DFT results

the reaction Ru(cymene)(tmm)* → Ru(cyclo[C(CH(CH3)2)CHCHC(CH2)CHCH])(tmm)* + H* on Ru(0001) precovered with 1.9 tmm per nm² (1.59 nm² cell, cymene: p-cymene, tmm: trimethylenemethane) was studied in RPBE//rev-vdW-DF2 (remark: the barrier may be too high, as the path starts above the reactants' lowest state; it binds differently on the clean surface), where its ΔETS relative to the clean surface (gas-phase reference for both) equals 2.03 eV.